Q: What does r2SCAN meta-GGA give for a Ga atom (neighbours O at 1.83, 1.84, 1.86 and 1.95 Å; nearest metal Zn at 2.77 Å; 4.62 Å from the defect) at an O vacancy holding one H (charge 0; as H on metal; the missing O was bonded to 1 Ga and 2 Zn; nearest metals Ga at 1.7 Å, Zn at 2.0 Å, Zn at 2.1 Å, Ga at 2.9 Å and Zn at 3.3 Å) in amorphous Ga-Zn oxide (Ga:Zn = 1:1) (remark: a learned potential made the glass; it may ionize in a larger cell; this form is never the stable one in HSE06)?
A: The s contribution to the local spin moment in the PAW sphere is 0.005 electrons, the p-electron spin moment of the atom within its PAW sphere is 0.002 electrons and the d-orbital spin population in the atom's PAW sphere is 0.000 electrons.

Q: What does r2SCAN meta-GGA give for an In atom (neighbours O at 2.08, 2.08, 2.16 and 2.29 Å; H at 1.81 Å; nearest metal In at 2.99 Å; 1.81 Å from the defect) at an O vacancy with one H 2.7 Å away (charge 0; as H on metal; the missing O was bonded to 3 In; the metals nearest to the vacant site are In at 1.7 Å, Zn at 2.4 Å, In at 2.5 Å, Zn at 2.5 Å and Zn at 3.2 Å) in amorphous oxide of In and Zn in the atomic ratio 2:1 (remark: a learned potential made the glass; the structure isn't a minimum in HSE06; it may ionize in a larger cell; this form is never the stable one in HSE06)?
A: The s contribution to the local spin moment in the PAW sphere is -0.005 electrons, the p-electron spin moment of the atom within its PAW sphere is 0.002 electrons and the d-orbital spin population in the atom's PAW sphere is 0.011 electrons.

Task: estimate the LAK on r2SCAN geometries result for an O atom (neighbours Ga at 1.83 Å (which has 4 O), Zn at 2.05 Å (4 O), In at 2.31 Å (4 O), In at 2.60 Å (6 O); 3.31 Å from the defect) at an O vacancy holding one H (charge 0; as H on metal; the missing O was bonded to 2 In and 1 Ga; nearest metals In at 1.7 Å, In at 2.1 Å, Ga at 2.9 Å, Zn at 3.0 Å and Ga at 3.1 Å) in low-density amorphous InGaZnO4 (5.53 g/cm³) (remark: a learned potential made the glass; it may ionize in a larger cell; this form is never the stable one in HSE06).
Answer: s contribution to the local spin moment in the PAW sphere 0.006 electrons and p-electron spin moment of the atom within its PAW sphere 0.043 electrons

Q: What does HSE06 on r2SCAN geometries give for an O atom (neighbours Ga at 1.83 Å (which has 3 O), Ga at 1.88 Å (5 O), Zn at 2.01 Å (4 O); 2.88 Å from the defect) at an O vacancy holding one H (charge 0; as H on metal; the missing O was bonded to 3 Ga; nearest metals Ga at 1.7 Å, Ga at 1.9 Å, Ga at 2.3 Å, Zn at 3.4 Å and Zn at 3.7 Å) in amorphous oxide of Ga and Zn in the atomic ratio 1:2 (remark: a learned potential made the glass; it may ionize in a larger cell; this form is never the stable one in HSE06)?
A: The s contribution to the local spin moment in the PAW sphere is 0.011 electrons and the p-electron spin moment of the atom within its PAW sphere is 0.035 electrons.

Q: What does LAK on r2SCAN geometries give for a Zn atom (neighbours O at 1.92, 1.95, 1.99 and 2.12 Å; nearest metal Ga at 2.87 Å; 2.28 Å from the defect) at an O vacancy with one H 2.2 Å away (charge 0; as H on metal; the missing O was bonded to 4 Zn; the metals nearest to the vacant site are Zn at 1.5 Å, Zn at 2.3 Å, Zn at 2.9 Å, Zn at 3.1 Å and Zn at 3.2 Å) in amorphous InGaZnO_x (In/Ga/Zn molar ratio 1/1/4) (remark: a learned potential made the glass; it may ionize in a larger cell; this form is never the stable one in HSE06)?
A: The s contribution to the local spin moment in the PAW sphere is 0.002 electrons, the p-electron spin moment of the atom within its PAW sphere is 0.003 electrons and the d-orbital spin population in the atom's PAW sphere is 0.008 electrons.

Q: What does HSE06 on r2SCAN geometries give for an H atom (neighbours Ga at 1.54 Å (which has 3 O), Ga at 2.02 Å (5 O); nearest O at 2.32 and 2.46 Å) at an O vacancy holding one H (charge 0; as H on metal; the missing O was bonded to 3 Ga; nearest metals Ga at 1.9 Å, Ga at 1.9 Å, Ga at 2.5 Å, Ga at 3.3 Å and Ga at 3.5 Å) in amorphous oxide of In and Ga in the atomic ratio 1:5 (remark: a learned potential made the glass; this form is never the stable one in HSE06)?
A: The s contribution to the local spin moment in the PAW sphere is 0.001 electrons.

Q: What does LAK on r2SCAN geometries give for an In atom (neighbours O at 2.06 and 2.10 Å; H at 2.04 Å; nearest metal Zn at 3.03 Å; 2.04 Å from the defect) with the most spin in its sphere at an O vacancy holding one H (charge 0; as H on metal; the missing O was bonded to 1 In, 1 Ga and 1 Zn; nearest metals Ga at 1.7 Å, Zn at 1.9 Å, In at 2.5 Å, In at 3.7 Å and In at 3.9 Å) in amorphous In-Ga-Zn oxide (In:Ga:Zn = 2:1:1) (remark: a learned potential made the glass; it may ionize in a larger cell; this form is never the stable one in HSE06)?
A: The s contribution to the local spin moment in the PAW sphere is 0.235 electrons, the p-electron spin moment of the atom within its PAW sphere is 0.090 electrons and the d-orbital spin population in the atom's PAW sphere is -0.009 electrons.

Q: What does LAK on r2SCAN geometries give for a Ga atom (neighbours O at 1.78, 1.80, 1.88 and 2.01 Å; nearest metal Ga at 2.80 Å; 2.1 Å from the defect) at an O vacancy (charge +1; the missing O was bonded to 3 Ga; nearest metals Ga at 2.1 Å, Ga at 2.5 Å, Ga at 2.6 Å, Zn at 2.7 Å and Ga at 3.5 Å) in amorphous InGaZnO_x (In/Ga/Zn molar ratio 1/3/2) (remark: a learned potential made the glass; this form is never the stable one in HSE06)?
A: The s contribution to the local spin moment in the PAW sphere is 0.005 electrons, the p-electron spin moment of the atom within its PAW sphere is 0.006 electrons and the d-orbital spin population in the atom's PAW sphere is 0.001 electrons.

Q: What does HSE06 on r2SCAN geometries give for an H atom (neighbours Ga at 1.65 Å (which has 3 O), In at 1.95 Å (5 O); nearest O at 2.58 and 2.62 Å) at an O vacancy with one H 3.0 Å away (charge 0; as H on metal; the missing O was bonded to 2 In, 1 Ga and 1 Zn; the metals nearest to the vacant site are In at 1.9 Å, In at 2.0 Å, In at 2.6 Å, In at 2.9 Å and In at 3.4 Å) in amorphous InGaZnO_x (In/Ga/Zn molar ratio 2/3/1) (remark: a learned potential made the glass; the structure isn't a minimum in HSE06; this form is never the stable one in HSE06)?
A: The s contribution to the local spin moment in the PAW sphere is 0.003 electrons.

Task: estimate the LAK on r2SCAN geometries result for an In atom (neighbours O at 2.16, 2.16, 2.18, 2.19, 2.27 and 2.42 Å; nearest metal In at 3.22 Å; 6.21 Å from the defect) at an O vacancy holding one H (charge 0; as H on metal; the missing O was bonded to 2 In and 1 Ga; nearest metals Ga at 2.1 Å, In at 2.4 Å, In at 2.8 Å, In at 3.2 Å and In at 3.5 Å) in amorphous In-Ga-Zn oxide (In:Ga:Zn = 10:1:1) (remark: a learned potential made the glass; it may ionize in a larger cell; this form is never the stable one in HSE06).
Answer: s contribution to the local spin moment in the PAW sphere 0.003 electrons, p-electron spin moment of the atom within its PAW sphere 0.002 electrons and d-orbital spin population in the atom's PAW sphere 0.001 electrons

Q: What does HSE06 on r2SCAN geometries give for an O atom (neighbours Ga at 1.86 Å (which has 4 O), Ga at 1.91 Å (4 O), Ga at 2.06 Å (4 O); 5.71 Å from the defect) at an O vacancy holding one H (charge 0; as H on metal; the missing O was bonded to 3 Ga; nearest metals Ga at 1.5 Å, Ga at 2.0 Å, Ga at 3.0 Å, Ga at 3.2 Å and Ga at 3.3 Å) in non-crystalline Ga2O3 (remark: a learned potential made the glass; this form is never the stable one in HSE06)?
A: The s contribution to the local spin moment in the PAW sphere is 0.021 electrons and the p-electron spin moment of the atom within its PAW sphere is 0.062 electrons.

Task: estimate the HSE06 on r2SCAN geometries result for an O atom (neighbours Ga at 1.85 Å (which has 3 O), Zn at 1.99 Å (4 O), In at 2.22 Å (6 O); 2.9 Å from the defect) at an O vacancy with one H 3.6 Å away (charge 0; as H on metal; the missing O was bonded to 3 In and 1 Ga; the metals nearest to the vacant site are Zn at 1.7 Å, Ga at 1.8 Å, In at 2.5 Å, Zn at 2.9 Å and Zn at 3.5 Å) in amorphous InGaZnO_x (In/Ga/Zn molar ratio 3/1/2) (remark: a learned potential made the glass; this form is never the stable one in HSE06).
Answer: s contribution to the local spin moment in the PAW sphere 0.006 electrons and p-electron spin moment of the atom within its PAW sphere 0.052 electrons

Task: estimate the r2SCAN meta-GGA result for an O atom (neighbours Ga at 1.84 Å (which has 5 O), Ga at 1.85 Å (3 O), Zn at 2.04 Å (5 O); 3.39 Å from the defect) at an O vacancy with two H 2.3 and 2.4 Å away (charge +1; as H2; the missing O was bonded to 3 Ga; the metals nearest to the vacant site are Ga at 1.7 Å, Ga at 2.6 Å, Ga at 2.8 Å, Ga at 2.9 Å and Ga at 3.4 Å) in amorphous oxide of Ga and Zn in the atomic ratio 5:1 (remark: a learned potential made the glass; this form is never the stable one in HSE06).
Answer: s contribution to the local spin moment in the PAW sphere 0.007 electrons and p-electron spin moment of the atom within its PAW sphere 0.064 electrons

Task: estimate the r2SCAN meta-GGA result for an O atom (neighbours Ga at 1.84 Å (which has 4 O), Ga at 1.84 Å (3 O), Ga at 2.06 Å (6 O); 3.72 Å from the defect) at an O vacancy holding one H (charge 0; as H on metal; the missing O was bonded to 1 In and 2 Ga; nearest metals Ga at 2.0 Å, Ga at 2.3 Å, In at 2.4 Å, In at 2.7 Å and In at 3.5 Å) in amorphous oxide of In and Ga in the atomic ratio 1:1 (remark: a learned potential made the glass; this form is never the stable one in HSE06).
Answer: s contribution to the local spin moment in the PAW sphere 0.005 electrons and p-electron spin moment of the atom within its PAW sphere 0.076 electrons

Q: What does HSE06 on r2SCAN geometries give for an In atom (neighbours O at 2.03, 2.10, 2.12 and 2.20 Å; nearest metal Zn at 2.86 Å; 1.77 Å from the defect) with the most spin in its sphere at an O vacancy with one H 3.3 Å away (charge 0; as H on metal; the missing O was bonded to 4 Zn; the metals nearest to the vacant site are In at 1.8 Å, Zn at 2.0 Å, Zn at 2.1 Å, In at 2.5 Å and Zn at 3.4 Å) in amorphous In-Zn oxide (In:Zn = 1:5) (remark: a learned potential made the glass; it may ionize in a larger cell; this form is never the stable one in HSE06)?
A: The s contribution to the local spin moment in the PAW sphere is 0.044 electrons, the p-electron spin moment of the atom within its PAW sphere is 0.059 electrons and the d-orbital spin population in the atom's PAW sphere is 0.015 electrons.

Task: estimate the r2SCAN meta-GGA result for an In atom (neighbours O at 2.08, 2.13, 2.13, 2.14 and 2.26 Å; nearest metal Zn at 3.15 Å; 5.05 Å from the defect) at an O vacancy holding one H (charge 0; as H on metal; the missing O was bonded to 2 In and 1 Zn; nearest metals In at 1.9 Å, Zn at 2.0 Å, In at 2.5 Å, Ga at 3.3 Å and In at 3.5 Å) in amorphous InGaZnO_x (In/Ga/Zn molar ratio 3/1/1) (remark: a learned potential made the glass; it may ionize in a larger cell; this form is never the stable one in HSE06).
Answer: s contribution to the local spin moment in the PAW sphere 0.004 electrons, p-electron spin moment of the atom within its PAW sphere 0.001 electrons and d-orbital spin population in the atom's PAW sphere 0.000 electrons

Q: What does r2SCAN meta-GGA give for an O atom (neighbours Ga at 1.83 Å (which has 3 O), Zn at 1.90 Å (3 O), Zn at 1.92 Å (4 O); 2.26 Å from the defect) at an O vacancy holding one H (charge 0; as H on metal; the missing O was bonded to 2 Ga and 1 Zn; nearest metals Ga at 1.7 Å, Ga at 1.9 Å, Zn at 2.0 Å, Zn at 3.1 Å and Ga at 3.3 Å) in amorphous oxide of Ga and Zn in the atomic ratio 2:1 (remark: a learned potential made the glass; it may ionize in a larger cell; this form is never the stable one in HSE06)?
A: The s contribution to the local spin moment in the PAW sphere is 0.003 electrons and the p-electron spin moment of the atom within its PAW sphere is 0.040 electrons.

Q: What does r2SCAN meta-GGA give for an O atom (neighbours Ga at 2.03 Å (which has 4 O), Zn at 2.03 Å (4 O), In at 2.13 Å (4 O), In at 2.20 Å (6 O); 2.61 Å from the defect) at an O vacancy with one H 3.1 Å away (charge 0; as H on metal; the missing O was bonded to 2 In and 2 Ga; the metals nearest to the vacant site are Zn at 2.2 Å, In at 2.2 Å, In at 2.3 Å, In at 2.5 Å and Ga at 3.6 Å) in amorphous InGaZnO_x (In/Ga/Zn molar ratio 3/2/1) (remark: a learned potential made the glass; it may ionize in a larger cell; this form is never the stable one in HSE06)?
A: The s contribution to the local spin moment in the PAW sphere is 0.005 electrons and the p-electron spin moment of the atom within its PAW sphere is 0.041 electrons.